Computed values

According to HSE06, the (100) face of NiAg2Zn5 in I4/mmm (d_slab = 4.0 Å) has a work function φ of 4.05 eV. According to r2SCAN, the (0001) face of PtPd3Bi8 in R-3 (d_slab = 11.7 Å) has a work function φ of 3.91 eV. At the HSE06 level, the (110) surface of MoAs2 in C2/m (9.1 Å film) shows a work function φ of 4.73 eV. At the PBEsol level, the (11-20) face of ScO in R-3m (d_slab = 9.8 Å) shows a work function φ of 2.73 eV.